| Compound | Symmetry | Case | Method | Remark | Result |
|---|---|---|---|---|---|
| AlN(10-10), with one NH2 on each top Al and one H on each top N | - | W atom (in F5W; bonded to 5 F, and to 2 N of the surface) of reacted WF6 (split into F5H2NW (with NH2 from the slab, on N) and F (on Al)), coverage 1.08 per nm² | r²SCAN on r²SCAN+rVV10 geometries | other products may be lower | atoms-in-molecules (AIM) charge on W in the ground state 3.19 e |
| monoclinic HfO₂ | P2₁/c, monoclinic | complex formed by a H interstitial defect and a Ta substitutional on Hf, charge -1, spin 1/2, about C1 symmetry, nucleus: Hf with 7 O at 2.06 to 2.23 Å, 3.95 Å from the atom with the most spin | DD-PBE0 on HSE06 geometries | hardly checked against measurements for such a metal; the isotropic part lacks core polarization | ¹⁷⁷Hf isotropic hyperfine parameter a_iso 6.78 MHz; dipolar ¹⁷⁷Hf hyperfine coupling constant T (A∥ = a_iso + 2T) 0.42 MHz |
| bare diamond(100), with symmetric dimers (2×1) | - | O atom (in C2H3O2; bonded to C, and to C of the surface; one of 2 alike) of reacted acetic acid (split into C2H3O2 (on C) and H (on C)), coverage 0.99 per nm² | HSE06 ΔSCF on r²SCAN+rVV10 geometries | not checked against measurements; other products may be lower | O 1s XPS chemical shift referenced to the O atom bonded to C in the free AcOH molecule -0.67 eV |
| ZrSiO4 | I41/amd | La on Zr's site next to La on Zr's site, charge -1, spin 1/2, about Cs symmetry, nucleus: O with 1 Si at 1.62 Å and 2 La at 2.39 to 2.41 Å, with the most spin | r²SCAN on HSE06 geometries | - | nuclear quadrupole coupling constant of ¹⁷O -4.83 MHz; net unpaired spin inside the atomic Voronoi polyhedron 0.303 electrons |
| m-ZrO₂ | - | Os substitutional on Zr, charge 0, spin 1, about C1 symmetry, nucleus: O with 3 Zr at 2.07 to 2.15 Å, 2.81 Å from the atom with the most spin | HSE06 hybrid DFT | - | isotropic hyperfine parameter a for ¹⁷O -7.52 MHz; anisotropic part b of the ¹⁷O hyperfine interaction (A∥ = a_iso + 2b) -2.15 MHz; nuclear quadrupole coupling constant of ¹⁷O 1.76 MHz; η_EFG 0.37; net unpaired spin inside the atomic Voronoi polyhedron 0.029 electrons; spin-up minus spin-down s occupation in the atom's PAW sphere 0.002 electrons |
| an interstitial N2 molecule in amorphous Ga-Zn oxide (Ga:Zn = 1:1) | - | mean over sites beside voids | r²SCAN + transition-state theory | a learned potential made the glass; not checked against measurements; a lower hop is often missed; one hop doesn't show how mobile it is | log10 of the lowest-barrier hop rate per second for N₂ migration, charge 0, at 100 °C -7.9; log10 of the lowest-barrier hop rate per second for N₂ migration, charge 0, at 250 °C -2.1; log10 of the lowest-barrier hop rate per second for N₂ migration, charge 0, at 400 °C 1.1 |
| acetic acid adsorbed on fluorinated bixbyite Y2O3(111), with 9.3 F per nm² | - | coverage 0.52 per nm², intact | RPBE-D3//r²SCAN+rVV10 | not checked against measurements; one of several forms of this termination; at best metastable, as a reacted form is lower in r2SCAN+rVV10 | Ead (negative values indicate attraction to the surface) -0.88 eV |
| amorphous In-Ga-Zn-O (In:Ga:Zn = 10:1:1) | - | Zn atom (neighbours O at 1.91, 2.02, 2.06, 2.17 and 2.30 Å; nearest metal In at 3.16 Å), defect-free, quenched sample 5 | LAK ΔSCF on r²SCAN geometries | not checked against measurements; a learned potential made the glass | Zn 2p core-level binding energy shift relative to the Zn average in the defect-free film -0.23 eV |